DFT results

r2SCAN+rVV10 gives Ba3In2P4 [C2/c] an E_f of -1.03 eV/atom.
r2SCAN+rVV10 gives Sr3GeN [Pnma] an E_f of -0.72 eV/atom.